Computed values

PET-MAD-S 1.6+D3(BJ) (machine-learned potential) predicts that C10H8I2N2Pt in C2/c (remark: without LO-TO splitting) has a highest optical phonon frequency at Γ of 3214 cm-1.
MEAM (force field) gives AlCo7 in Fm-3m a lowest zone-center optical phonon frequency (negative if imaginary) of -44.87 cm-1.
optB88-vdW predicts that C12H16Cl4N2O6Pt in P-1 has a calculated smallest valence-to-conduction band gap at the same k-point of 1.281 eV.
r²SCAN predicts that Fe2CaC2 in I4/mmm (P = 2 GPa) has a mean density of states in a window of roughly ±0.2 eV centred on EF of 0.508 states/eV per atom.
GGA-PBEsol predicts that MoTi4 in I4/m (+0.5% uniaxial strain parallel to [100]) has a mean density of states in a window of roughly ±0.2 eV centred on EF of 1.550 states/eV per atom, a total energy per atom referenced to zero strain of 0.082 meV per atom and a σ (uniaxial, tension positive) of 0.546 GPa.
GGA-PBEsol gives IrCo4Ti in F-43m a c44 of 112.8 GPa, a largest atomic spin magnetic moment of 1.506 Bohr magnetons, a νH of 0.310, a longitudinal wave speed cL in a polycrystal of 5.870 km/s, a polycrystalline transverse sound velocity of 3.078 km/s and a Debye temperature from elastic constants of 450.8 K.
SevenNet-0 (machine-learned potential) predicts that HfWO4 in I-4m2 (remark: doubtful: it relaxed to a cell whose proportions differ from the given one's by over 8%) has a compression modulus of 126 GPa.
GGA-PBE gives FeRb5P2 in P63/mmc a ΔEf of -0.09 eV per atom.
SevenNet-l3i5 (machine-learned potential) gives Ta2Sc4O11 in P-1 a lowest zone-center optical phonon frequency (negative if imaginary) of 70.31 cm-1.
SCAN gives Nb3Si2 in P4/mbm an average volume per atom of 15.9 Å³ per atom.
HSE predicts that RbCl2 in I4/mmm (+1.5% (110) biaxial strain) has an average volume per atom of 39.8 Å³ per atom.
BEEF-vdW predicts that Mg2PbCl6 in P-31m has a median photon energy of the optical transitions of 9.010 eV.